We ran HSE on cubic Cs2AgPBr6 (No. 225) and found that its theoretical Eg is 1.19 eV.

When trigonal BaSrCa2O2S2 (No. 156) (using the BaSrCd2O2S2 cell parameters) is calculated with LC-ωPBE, the theoretical Eg is 9.77 eV.

We ran r2SCAN+rVV10 on TaWSe3Te (P3m1) (+4.5% shear strain between [0001] and [1-100]) and found that its theoretical Eg is 0.00 eV.

When trigonal InGaAl6N8 (No. 156) is calculated with HISS, the theoretical Eg is 3.03 eV.

We ran evGW0@r2SCAN on tetragonal Zn4As2IBr (No. 82) ((100) biaxial strain, ε = -0.8%) and found that its theoretical Eg is 2.49 eV.

We ran HISS+SOC on W2O2I5Br3 (P1) and found that its theoretical Eg is 0.53 eV.

When CeFeGe3 (I4mm) (+2% uniaxial strain along [001]) is calculated with DFT-LDA, the theoretical Eg is 0.00 eV. Experiment gives unstrained CeFeGe3 (BaNiSn3 type, I4mm) a band gap of 0 eV (a metal, no gap).

We ran DD-RSH-CAM on tetragonal K3VO8 (No. 121) and found that its theoretical Eg is 6.21 eV.

We ran HSE on monoclinic KMgCuS2 (No. 13) (under 1.5 GPa pressure) and found that its theoretical Eg is 3.60 eV.

When Ga3AlN2P2 (Cm) (+0.75% uniaxial strain along [010]) is calculated with HSE, the theoretical Eg is 0.94 eV.

We ran r²SCAN on cubic magnesium hexafluorostannate (No. 225) and found that its theoretical Eg is 6.13 eV.

We ran DD-RSH-CAM on Cs3SO4F (P-43m) and found that its theoretical Eg is 9.22 eV.